Calculated properties

According to DFT-r2SCAN, the francium potassium tantalum oxide FrK$_{2}$TaO$_{4}$ (space group I$\bar{4}$2m) has a CBM effective mass of 0.48 m_0.
At the HISS+SOC level, AuCuHgGeS$_{4}$ (space group I$\bar{4}$) shows a CBM effective mass of 0.15 m_0.
At the SCAN level, SnGeSi$_{8}$ (space group Cm) shows a CBM effective mass of 0.25 m_0.
According to DFT-PBEsol, the zinc indium gallium oxide Zn$_{2}$InGa$_{3}$O$_{8}$ (space group R$\bar{3}$m) has a CBM effective mass of 0.22 m_0.
At the mTASK level, SrCoO$_{6}$Br (space group P312) shows a CBM effective mass of 1.63 m_0.
According to DFT (LDA), Be$_{2}$Cd$_{2}$STe$_{3}$ (space group P$\bar{4}$m2) has a CBM effective mass of 0.11 m_0.
According to DFT-r2SCAN, ordered In0.2Ga0.2Al0.6P (space group R3m) has a CBM effective mass of 0.36 m_0.
According to DFT-HSE06, Zn2Hg3STe4 (space group Cm) has a CBM effective mass of 0.06 m_0.
At the PBEsol+D3(BJ) level, K$_{3}$RbSr$_{4}$Bi$_{4}$ intermetallic (space group I4mm) shows a CBM effective mass of 0.15 m_0.
At the PBEsol+D3(BJ) level, Rb3NaAuICl2 (space group Pm) shows a CBM effective mass of 0.63 m_0.
At the TASK level, the cadmium magnesium zinc telluride Cd$_{2}$MgZn$_{3}$Te$_{6}$ (space group P1) shows a CBM effective mass of 0.16 m_0.
According to mTASK, BGa$_{3}$Al$_{4}$N$_{8}$ (space group P3m1) has a CBM effective mass of 0.26 m_0.
At the DFT-PBEsol level, MgZn$_{7}$S$_{4}$O$_{4}$ (space group Cm) shows a CBM effective mass of 0.17 m_0.
At the r2SCAN+D3(BJ) level, Y4AlGaN6 (space group C2/m) shows a CBM effective mass of 0.34 m_0.
According to TASK, Zn$_{2}$Ge$_{2}$PAs$_{3}$ (space group C2) (remark: doubtful) has a CBM effective mass of 0.22 m_0.
At the AM05 level, the cesium rubidium sodium sulfide CsRbNa$_{2}$S$_{2}$ (space group P4mm) shows a CBM effective mass of 0.28 m_0.
According to vdW-DF, the magnesium silver indium telluride MgAgInTe$_{3}$ (space group Cm) (remark: doubtful: the gap is so narrow that the bands may be inverted) has a CBM effective mass of 0.07 m_0.
At the DFT-HSE06 level, InGa$_{5}$P$_{5}$Sb (space group P3m1) shows a CBM effective mass of 0.19 m_0.
According to AM05, Sr$_{2}$IBr$_{3}$ (space group P$\bar{4}$m2) has a CBM effective mass of 0.30 m_0.
At the OFR2 level, Cs3NaAu2AsP (space group Pm) shows a CBM effective mass of 0.44 m_0.
According to DFT (LDA), RbNa$_{2}$BN$_{2}$ (space group I4/mmm) has a CBM effective mass of 0.38 m_0.
At the TM level, the cadmium tin chloride CdSnCl$_{6}$ (space group R$\bar{3}$) shows a CBM effective mass of 0.47 m_0.
At the DFT-r2SCAN level, Ca3ZnN2O (space group P4/mmm) shows a CBM effective mass of 1.03 m_0.
According to DFT-r2SCAN, Ag3VS3Se (space group R3m) (remark: doubtful) has a CBM effective mass of 3.98 m_0.
At the TASK level, CsRbS (space group P63/mmc) shows a CBM effective mass of 0.52 m_0.
According to HSE12s+SOC, Ag2ZnIn2Se4S (space group Cm) has a CBM effective mass of 0.12 m_0.
According to DFT-PBEsol, BaMgPt2O6 (space group Amm2) has a CBM effective mass of 1.23 m_0.
According to DFT-HSE06, AcSBr (space group P4/nmm) has a CBM effective mass of 0.59 m_0.
At the TASK level, CsSbS2 (space group R-3m) shows a CBM effective mass of 0.30 m_0.
At the HSE03 level, the potassium sodium phosphide KNa$_{2}$P (space group Pmmn) shows a CBM effective mass of 0.14 m_0.
At the DFT-r2SCAN level, the titanium tin oxide Ti$_{2}$Sn$_{2}$O$_{7}$ (space group C2/m) shows a CBM effective mass of 0.27 m_0.
According to AM05, CaH4O2BrCl (space group Cm) has a CBM effective mass of 0.46 m_0.